DFT results

C interstitial at the Σ5 (310)/[001] symmetric tilt GB in Cu3Au-type Al3Sc, areal solute density 1/1.06 nm⁻² / r²SCAN (remark: not checked against measurements) / ΔE_seg for the preferred segregation site, vs an interstitial site in bulk Al3Sc (<0 = bound): -0.86 eV